DFT results

At the r2SCAN meta-GGA level, CaCuZnSi₂ (space group I4̄m2) shows a formation energy of -0.41 eV/atom.
At the HSE06+D3 level, InSeCl (space group Pmmn) shows a formation energy of -0.91 eV/atom.